DFT results

Ca4Te3Se (space group Pm-3m), S substituting for Se, 1 in 4
functional: PBEsol
ΔE_sub: 0.0 eV

AlGa3As2P2 (space group P1, No. 1), Pb atom occupying a Ga lattice site (site 3 of 3), site fraction 1/12
functional: PET-OMat-S (machine-learned potential)
ΔE_sub: 1.6 eV

Cd4S3Se (space group P3m1, No. 156), neutral Se vacancy, periodic cell with 32 atoms
functional: PBE0@PBE
calculated largest eigenvalue gap in the neighborhood of the Fermi level: 2.373 eV
calculated energy of the lowest unoccupied state relative to the highest occupied state: 2.373 eV

AlGaInN3 (space group Cm, No. 8), Cd atom occupying an In lattice site (site 2 of 2), site fraction 1/6
functional: PBE
ΔE_sub: 2.1 eV

Mo4SeTe7 (space group P3m1)
functional: rev-vdW-DF2
lattice parameter a: 3.505 Å
unit cell dimension c: 27.86 Å

SnPtTe4 (space group Imma), (110) surface, 11.4 Å film
functional: r2SCAN
E_vac − E_CBM: 4.8 eV

B2 rubidium iodide, (110) surface plane, 9.2 Å thin film
functional: PBEsol
average nearest-neighbor distance: 3.735 Å
extent of the slab's atomic coordinates along the surface normal: 6.182 Å
shortest nearest-neighbor distance: 3.699 Å

TiHfGe2 (space group Amm2, No. 38)
functional: PBEsol
remark: doubtful: it includes the strain energy of another functional's geometry
formation energy per atom: -0.5 eV/atom